ordered Ta₀.₅Nb₀.₅N (Pc) was studied in RPBE (remark: doubtful), where its electron effective mass equals 0.51 m_e.
A two-dimensional crystal of WSSe (P3̄m1) (3 layers) was studied in PBE+D3(BJ), where its electron effective mass equals 0.55 m_e.
Within DFT (LDA), a two-dimensional crystal of WMoS₂Se₂ (Pm) (1 layer) is found to have an electron effective mass of 0.43 m_e.
Within r²SCAN+rVV10, SnPS₃ (R3̄) (remark: doubtful: differences from other cells or methods may come from unequal k-meshes, smearings or other settings) is found to have an electron effective mass of 0.94 m_e.
Cs₂TeSe₂ (Cmc2₁) was studied in revPBE, where its electron effective mass equals 0.53 m_e.
Li₂GaAlO₄ (C2/m) was studied in DFT-PBEsol, where its electron effective mass equals 0.48 m_e.
Within DFT (LDA), K₂MgZnF₆ (Fm3̄m) is found to have an electron effective mass of 0.51 m_e.
Within DFT (LDA), ordered InBr₀.₂₅Cl₀.₇₅ (Cm) is found to have an electron effective mass of 0.26 m_e.
Within SCAN, YLuAl₂O₆ (R32) is found to have an electron effective mass of 1.11 m_e.
Hg₂In₃GaSe₈ (C2) was studied in DFT-PBE, where its electron effective mass equals 0.11 m_e.
A sheet of Hf2SSe3 (Pm) (2 layers) was studied in DFT (LDA), where its electron effective mass equals 0.35 m_e.
Within DFT-PBE, Ca₂ScVO₆ (I4/m) is found to have an electron effective mass of 1.00 m_e.